Simulation summary

4H-SiC (P63mc), Ta on Si's site, 4H polytype, quasi-cubic (k) Si site, charge +1, no free-carrier scattering, 1e20 defects/cm³ by HSE06 (partly with r²SCAN force constants) + T-matrix and Boltzmann transport (remark: the same calculation in r2SCAN missed its lab check on dopants that give free carriers; the defect's scattering is probably a little low; from a small supercell, whose images affect the defect strongly) → average inverse phonon lifetime due to defects at 2 THz 4.4 ns⁻¹, average inverse phonon lifetime due to defects at 3 THz 110 ns⁻¹, average inverse phonon lifetime due to defects at 4 THz 710 ns⁻¹, average inverse phonon lifetime due to defects at 6 THz 110 ns⁻¹, average inverse phonon lifetime due to defects at 8 THz 79 ns⁻¹, average inverse phonon lifetime due to defects at 12 THz 77 ns⁻¹
GaN (0001) face bearing H₂O on one in four first-layer Ga atoms and OH on all the others, etch step *Ga + *OH + HCl(g) → *Ga-Cl + H2O(g) (HCl turning OH into H2O), periodic surface cell, 1.05 nm² in area by HSE06-D3(BJ)//r²SCAN+rVV10 (remark: not checked against measurements; the polar slab has an unscreened field; the surface is metastable, as it has a lower form) → ΔE (separated reactants → separated products, best site) -0.72 eV
gas-phase dissociative ionization e⁻ + InMe2(NEt2) → InMe(NEt2)⁺ + CH3 + 2 e⁻ by PBE0-D3(BJ)//ωB97X-D3(BJ) (remark: not checked against measurements) → thermochemical threshold Eth(0 K) 8.27 eV
reaction Mo(PhMe)2(g) + 14 HCOOH(g) → Mo(s) + 28 CO(g) + 22 H2(g) by RPBE//rev-vdW-DF2 (remark: this method missed its lab check, putting depositions too far uphill) → reaction energy (electronic) 29.00 eV, free energy of reaction, ΔGr, at 200 °C and a partial pressure of 1 bar for each gas -0.15 eV, free energy of reaction, ΔGr, at 300 °C and a partial pressure of 1 bar for each gas -5.02 eV, free energy of reaction, ΔGr, at 400 °C and a partial pressure of 1 bar for each gas -9.93 eV
Ru (P63/mmc), in uniaxial strain normal to (10-10), lateral lattice held by DFT-r2SCAN (remark: past the first instability in r2SCAN) → dilatation at 15% applied strain in tension 15.0 %, dilatation at 18% applied strain in tension 18.0 %, dilatation at 19.4% applied strain in tension 19.4 %, dilatation at 21% applied strain in tension 21.0 %, dilatation at 24% applied strain in tension 24.0 %
gaseous Te(OH)⁻, singlet, anion of: hydroxotellurium by ωB97X-D3(BJ) → internuclear separation R(Te–O) 2.059 Å
anatase TiO2 with 4 Al for Ti and 2 O vacancies in 8 formula units, lowest arrangement found, stress-free, space group P1 by r²SCAN+rVV10 (remark: not checked against measurements; the anatase cell is probably only metastable; the anatase cell is partly reconstructed) → lattice constant along the shortest axis 3.364 Å, middle lattice parameter 3.694 Å, largest of the lattice constants a, b and c 10.268 Å, cell volume divided by the number of formula units 30.55 Å³, maximum atomic displacement from ideal positions 1.20 Å
hydrogenated amorphous silicon carbide (SiC:H) with 42% H (modelled as Si40C44H60), one N2 molecule by rev-vdW-DF2 on r²SCAN+rVV10 geometries (remark: not checked against measurements; the glass is a bond-switching model; in some cells the top is approximate, as no saddle converged) → energy barrier for permeation from the gas phase to the highest saddle point on the most favourable path through the glass, median across 5 simulation cells 1.99 eV, migration barrier from the lowest-energy site to the highest saddle point on the most favorable path through the glass, median across 5 simulation cells 1.84 eV
InSb (F-43m), Sn on In's site at the intrinsic stacking fault on (111), charge +1 by r²SCAN (VASP) → QTAIM charge of Sn in the site adjacent to the fault plane 0.4 e, minimum Sn–Sb separation for the site nearest the fault plane 2.851 Å, distance of the Sn atom from its nominal position when occupying the site nearest the fault plane 0.00 Å, Bader charge on Sn in the bulk-like region far from the fault 0.4 e, distance from Sn to its nearest Sb neighbor in the bulk-like region far from the fault 2.852 Å, off-center displacement of Sn far from the fault 0.00 Å
bare Cu(111), reaction [CHO2]* + HfCp(NMe2)3 → NMe2* + [CHO2]Hf(C5H5)(NMe2)2* (HfCp(NMe2)3 = (cyclopentadienyl)tris(dimethylamido)hafnium) at a full inhibitor layer of HCOOH (bound by HCOOH → CHO2* + ½ H2; 6.7 per nm²), less one molecule per cell,, 1.48 nm² cell, gas at 10 Pa by transition-state theory on r²SCAN+rVV10 (remark: not checked against measurements; an unconfirmed saddle; the product can fall back, so it assumes a further step that takes 1 s; with estimated vibrations) → log10 of the net rate per site in s⁻¹ at 150 °C, for this reaction in the absence of competing ones 1.3, log10 of the net rate per site in s⁻¹ at 250 °C, for this reaction in the absence of competing ones -2.0, log10 of the net rate per site in s⁻¹ at 350 °C, for this reaction in the absence of competing ones -4.1
clean C54-TiSi₂(001), reaction SiMe3(NMe2) → SiMe3* + NMe2* (with further changes of bonds; SiMe3(NMe2) = (dimethylamino)trimethylsilane), 1.57 nm² of surface per supercell by r²SCAN+rVV10 (remark: not checked against measurements; other bonds change too; the slab has a lower form) → energy change from isolated reactants to adsorbed products, surface annealed -1.36 eV
cubic Al₂Lu (Fd3̄m), random vacancies on the Al sublattice, 5.9 defects per 100 lattice sites, i.e. 9% of the Al sublattice by DFT-PBEsol → root-mean-square displacement of atoms from their ideal lattice positions 0.06 Å, largest principal strain against the perfect crystal at equal volume (in any cell, uncertain by up to 2 points) 0.8 %
MoO(OH)* → MoO* + OH* on Si-terminated Mo₅Si₃(110) by harmonic transition-state theory on rev-vdW-DF2 (remark: this method missed its lab check on barriers; only an estimate, as no saddle converged) → base-10 logarithm of the forward reaction rate constant in s⁻¹ at 200 °C 7.8, base-10 logarithm of the forward reaction rate constant in s⁻¹ at 300 °C 8.6, base-10 logarithm of the forward reaction rate constant in s⁻¹ at 400 °C 9.2, log₁₀(k_−1/s⁻¹), reverse step, per site with θ = 1 for each reacting adsorbate, T = 300 °C 11.0
thermal ALD process for Mo₃Si with MoBr₄ as the first precursor and SiH₃N(CH₃)₂ as the second reactant on Si-terminated Mo₃Si(110), doses: 10 Pa for 2 s then 100 Pa for 10 s, with 5 s purges by a mean-field microkinetic model on optB88-vdW//rev-vdW-DF2 (worse than guessing on published processes) (remark: this model missed its lab check; growth from the precursor alone may be false; some by-products' volatility is assumed; saturation is unsure, as dense layers rebuild the surface; self-limited growth, off the film's composition, with solid C favoured; the amount may depend on the film's assumed reach) → net areal density of Mo atoms added per cycle at 300 °C 16 atoms/nm², net areal density of Si atoms added per cycle at 300 °C 31 atoms/nm², net areal density of Mo atoms added per cycle at 400 °C 17 atoms/nm², net areal density of Si atoms added per cycle at 400 °C 34 atoms/nm²
β-Si₃N₄(0001) functionalized with NH₂ at 6.0/nm² and NH at 6.0/nm², band of the Mo-N stretch of N bonded to Mo and Si (mixed with the twist of NH2 bonded to two Si; one mode per cell) at the reacting site before the step N-MoCl4* + NH3 → N-MoCl3(NH2)* + HCl (earlier: MoCl5 binds at N-H and loses Cl as HCl; one surface proton had also moved), computational cell 1.5 nm² in area by DFT-PBEsol (remark: not checked against measurements) → out-of-plane IR intensity per cell 130 km/mol
unsupported 3-cation-layer Hf₀.₅Zr₀.₅O₂ (101) slab cleaved from the tetragonal P42/nmc phase, planes indexed in a 3.6 × 3.6 × 5.2 Å lattice, alternating hafnium and zirconium planes, 2 F replacing oxygen at each of 4 site(s) per 45 Å² per face by PBEsol on r²SCAN+rVV10 geometries (remark: not checked against measurements; the film left that phase as it relaxed, and what it became depends on the search; the phase may yet survive in DFT) → excess energy normalised to surface area, averaged over both sides, taking the crystal and free HF and H₂O at 0 K as zero -0.871 J/m², total energy referenced to the monoclinic (P21/c) bulk crystal and isolated HF and H₂O at T = 0 K -301.7 meV per cation, oxygen-to-fluorine substitution energy of the bare film per O replaced by 2 F (reactant HF, byproduct H₂O, negative if favorable) -1.462 eV, absolute electrostatic potential energy difference between the vacuum regions on either side of the slab 0.82 eV
Gd:ZrO₂ in the antipolar Pbca phase, 6.25 cation% Gd, with compensating V_O on 1.56% of O sites, coherent with the (111) plane of the polar phase at -2% biaxial strain, in its own most stable orientation, one SQS supercell (Zr₃₀Gd₂O₆₃) by DFT-PBEsol (remark: not checked against measurements) → shortest edge length of the pseudo-cubic unit cell 5.011 Å, median of the three pseudocubic lattice parameters 5.071 Å, long-axis lattice parameter of the pseudocubic cell 5.223 Å
trimethylsilylated α-cristobalite SiO₂(101) with 2.4 OSiMe3 and 2.4 OH per nm², etch step (*O)Si(CH3)3 + HCl(g) → *OH + SiCl(CH3)3(g) (HCl breaking the last Si-O back bond), periodic surface cell, 1.63 nm² in area by HSE06-D3(BJ)//r²SCAN+rVV10 (remark: r2SCAN+rVV10 missed its lab check on barriers) → energy barrier from the adsorbed state 1.77 eV, ETS relative to the separated reactants 1.28 eV, reverse barrier from the adsorbed products 1.79 eV
gaseous GeHFCl⁺, singlet, cation of: chlorofluorogermyl radical by ωB97X-D3(BJ) → zero-point energy 0.312 eV
isolated Sc⁰–Re⁰ atom pair, lowest electronic state found, head-on collision, vs. center-of-mass energy by scalar-relativistic PBE0 (remark: not checked against measurements) → minimum internuclear distance at a collision energy of 300 eV 0.840 Å, minimum internuclear distance at a collision energy of 1000 eV 0.620 Å, minimum internuclear distance at a collision energy of 3000 eV 0.4424 Å
B-Ta2O5 (C2/c), Ti on Ta's site by DFT-HSE06 (remark: less sure for a partly filled d or f shell; the host's gap is unsure; this method missed its lab check) → E(1-/2-) - E_VBM 4.28 eV, E_CBM - E(1-/2-) 0.48 eV
heavily doped InP (F-43m) with 3.7% substitution of P by S ([S] = 7.3×10²⁰ cm⁻³), ordered doping with neutral centers, lattice parameters constrained to undoped r2SCAN+rVV10 values, excluding spin-orbit coupling by LAK on r²SCAN geometries (remark: the same calculation in HSE06 missed its lab check; the Fermi level is uncertain; the sampled k-points may miss some valleys) → EF − EV 2.431 eV, increase in the optical gap ΔEg,opt 0.916 eV
H2S adsorbed on θ-TaN(0001), with a full layer of NH in the places of the next N, coverage 1.12 per nm², intact by r²SCAN+rVV10 (remark: an idealized termination) → shortest nonbonded H···Ta distance between adsorbate H and surface Ta 3.09 Å, largest S-H bond length change, adsorbed minus free molecule 0.012 Å
gas-phase DEA reaction CuCl(OH) + e⁻ → Cu(OH)⁻ + Cl by B2GP-PLYP-D3(BJ)//ωB97X-D3(BJ) (remark: not checked against measurements; the double hybrid and the other functionals disagree) → thermochemical threshold Eth(0 K) 1.41 eV